According to optB86b-vdW, Ca2Co2AgAuGe4 (space group C222) (remark: not the ground state; doubtful: it includes the strain energy of another functional's geometry) has an energy of mixing from CaCoAuGe2 and CaCoAgGe2 in the I-4m2 structure of -0.857 meV/atom.